hexagonal K6Na3GaP4 (space group P6_3/mmc) | r2SCAN+rVV10 | field gradient Vzz (K) 1.88 ×10²¹ V/m² | field gradient's asymmetry (K) 0.02 | quadrupole coupling size (K) 2.73 MHz | highest NQR line (K) 1.37 MHz | field gradient Vzz (Na) -0.76 ×10²¹ V/m² | field gradient's asymmetry (Na) 0.36
monoclinic CaAu2Zn3 (space group C2/m) | r²SCAN | field gradient Vzz (Ca) 1.97 ×10²¹ V/m² | field gradient's asymmetry (Ca) 0.46 | quadrupole coupling size (Ca) 1.95 MHz | highest NQR line (Ca) 0.408 MHz
hexagonal Cu6WSiS8 (space group P6_3mc) | r²SCAN | field gradient Vzz (W) 2.50 ×10²¹ V/m² | field gradient's asymmetry (W) 0.00 | field gradient Vzz (Si) -0.133 ×10²¹ V/m² | field gradient's asymmetry (Si) 0.00
cubic BaAg4F12 (space group Im-3m) | r²SCAN | field gradient Vzz (Ag) 1.38 ×10²¹ V/m² | field gradient's asymmetry (Ag) 0.00 | field gradient Vzz (Ba) 0.00 ×10²¹ V/m² | field gradient Vzz (F) 21.5 ×10²¹ V/m² | field gradient's asymmetry (F) 0.12
monoclinic Y6MgAl3 (space group P2_1/m) | r²SCAN | field gradient Vzz (Mg) 0.57 ×10²¹ V/m² | field gradient's asymmetry (Mg) 0.04 | quadrupole coupling size (Mg) 2.73 MHz | highest NQR line (Mg) 0.819 MHz
orthorhombic TiSe5 (space group Cmcm) | r2SCAN+rVV10 | field gradient Vzz (Ti) -2.27 ×10²¹ V/m² | field gradient's asymmetry (Ti) 0.35 | quadrupole coupling size (Ti) 13.6 MHz | highest NQR line (Ti) 2.87 MHz
tetragonal lutetium nickel borocarbide (space group I4/mmm) | r²SCAN | field gradient Vzz (C) -1.83 ×10²¹ V/m² | field gradient's asymmetry (C) 0.00
rhombohedral Y2Co15Al2 (space group R-3m) | r²SCAN | field gradient Vzz (Y) 3.24 ×10²¹ V/m² | field gradient's asymmetry (Y) 0.00 | field gradient Vzz (Al) 0.68 ×10²¹ V/m² | field gradient's asymmetry (Al) 0.00 | quadrupole coupling size (Al) 2.40 MHz | highest NQR line (Al) 0.721 MHz